Computed values

ordered GeS0.25Se0.75 [Cmc21, orthorhombic], 2D sheet, 2L; HLE16; hole effective mass (harmonic mean over directions) 0.404 m_0
CoSn2 [I4/mcm], (100) surface, 6.3 Å film; DFT (r2SCAN); surface energy 0.68 J/m²
BaSrS2O8 [P-3m1], La substituting for Sr, 16.7% La; DFT-PBEsol (remark: doubtful: the moment doesn't fit the electron count, so bands are partly filled on this k-mesh); net magnetic moment of the simulation cell (spin only) 0.778 μB; maximum spin magnetic moment on a single atom 0.181 μB
V3As2 [P4/m, tetragonal], Bi incorporated on the As sublattice (Bi_As) (8-fold site), substitution level 1/16; SevenNet-0 (machine-learned potential); energy of substitution 1.77 eV
ordered Mg0.25Zn0.75O [I4/mmm, tetragonal]; hybrid DFT (HSE06); cell volume per atom 9.6 Å³ per atom
ZrTiCoPd(110) surface [P4mm, tetragonal], slab thickness = 6.3 Å; EAM (force field); surface energy 1.69 J/m²
ScZrS [P4/nmm], In substituting for Sc, 1 in 8; mBEEF (remark: doubtful: it includes the strain energy of another functional's geometry); energy of substitution 2.12 eV
Rb2ZnPo2 [Ibam], Ga substituting for Zn, 1 in 6; optB88-vdW (remark: doubtful: the moment doesn't fit the electron count, so bands are partly filled on this k-mesh); net magnetic moment of the simulation cell (spin only) 0.889 μB; maximum spin magnetic moment on a single atom 0.154 μB
Sc6WSb2 [P-62m], (10-10) surface, 19.6 Å film; DFT-PBEsol; calculated bandgap energy 0.00 eV
In3PSb2(11-20) surface [P-3m1, trigonal], slab thickness = 8.0 Å; DFT-PBEsol; surface energy 0.55 J/m²
Sc2FeSiSn [C2/m], neutral Sn-on-Fe antisite, 30-atom cell, from the pure elements; DFT-PBEsol; energy of formation 1.90 eV
Y4ScAlO9 [P21/c, monoclinic]; DFT (r2SCAN); transverse sound velocity vt of the polycrystalline aggregate 3.628 km/s; Debye temperature derived from elastic moduli 498.8 K
HfZrTa2Ge2 [I4mm, tetragonal], W incorporated on the Ta sublattice (W_Ta), substitution level 1/10; rev-vdW-DF2; mean density of states in a window of roughly ±0.4 eV centred on EF 0.425 states/eV per atom
WMo2S6 [Cm, monoclinic], 2D sheet, 2L; GW (G0W0@r2SCAN); calculated Eg^dir 1.872 eV
MgTi2Pt2(100) surface [P4/mbm, tetragonal], slab thickness = 11.3 Å; hybrid DFT (HSE06); mean density of states in a window of roughly ±0.2 eV centred on EF 0.449 states/eV per atom
L12 CrPt3 [Pm-3m, cubic], Ag incorporated on the Pt sublattice (Ag_Pt), substitution level 1/24; DFT (r2SCAN); mean density of states in a window of roughly ±0.4 eV centred on EF 1.076 states/eV per atom; spin polarization around the Fermi energy 49.80 %; net magnetic moment of the simulation cell (spin only) 23.46 μB; maximum spin magnetic moment on a single atom 3.194 μB
TiRh4Zn2Al [P4/mmm, tetragonal]; DFT-PBEsol; mean density of states in a window of roughly ±0.4 eV centred on EF 0.254 states/eV per atom
Zr3GeO8 [I-42m, tetragonal], As incorporated on the Ge sublattice (As_Ge), substitution level 1/4; DFT (r2SCAN); net magnetic moment of the simulation cell (spin only) 1 μB; maximum spin magnetic moment on a single atom 0.173 μB
La4FeCuCo2Ge8 [Cm, monoclinic]; MACE-MPA-0 (machine-learned potential); cell volume per atom 19.9 Å³ per atom
YGe2 [Fddd, orthorhombic]; HISS; mean density of states in a window of roughly ±0.4 eV centred on EF 0.295 states/eV per atom
Ti5Co6Ni(001) surface [Immm, orthorhombic], slab thickness = 17.8 Å; DFT (r2SCAN); mean density of states in a window of roughly ±0.2 eV centred on EF 0.789 states/eV per atom
α-LiIO3(10-10) surface, slab thickness = 14.0 Å; DFT-PBEsol; surface energy 0.47 J/m²
Ga6P4SbAs [C222, orthorhombic], neutral As-on-Ga antisite defect (As_Ga) (next to 4 P), 48 atoms per supercell, pure elements as reference; DFT (r2SCAN); energy of formation 2.60 eV
V2Mn3Al [P4/mmm, tetragonal]; DFT-PBEsol; min. optical phonon freq. at Γ (imag. as negative) 131.4 cm-1
post-perovskite MgSiO3, B incorporated on the Si sublattice (B_Si), substitution level 1/12; DFT-PBEsol; net magnetic moment of the simulation cell (spin only) 1 μB; maximum spin magnetic moment on a single atom 0.324 μB
Rb5H3Cl2(010) surface [C2/m, monoclinic], slab thickness = 4.3 Å; hybrid DFT (HSE06) (remark: doubtful: the cells may differ in a second way, such as a distortion that only some of them made, so their differences needn't come from the stated change); calculated Eg^dir 3.743 eV
Sb4As2S3Se6 [P-1, triclinic]; r2SCAN+D3(BJ); conduction-band effective mass 0.16 m_0
PtNb2S4Se2 [C2/m, monoclinic], neutral S vacancy (V_S) (next to 3 Nb), 27 atoms per supercell, pure elements as reference; PET-OMAD-S (machine-learned potential) (remark: doubtful: it includes the strain energy of another functional's geometry); energy of formation 1.76 eV
GaB2N3 [Amm2, orthorhombic]; PET-MAD-S 1.6 (machine-learned potential) (remark: doubtful: it includes the strain energy of another functional's geometry); ΔH_mix relative to BN (P-6m2) and GaN (P-6m2) 94.69 meV/atom
CaCu2O3 [Pmmn, orthorhombic], Sc incorporated on the Ca sublattice (Sc_Ca), substitution level 1/8; DFT (LDA) (remark: doubtful: it includes the strain energy of another functional's geometry); energy of substitution -1.94 eV
La4RuCu2Au [Pmm2, orthorhombic]; vdW-DF-cx; mean density of states in a window of roughly ±0.4 eV centred on EF 0.821 states/eV per atom
Ca3Mg3In2(10-10) surface [P-62m, hexagonal], slab thickness = 20.8 Å; DFT-PBEsol; WF 3.19 eV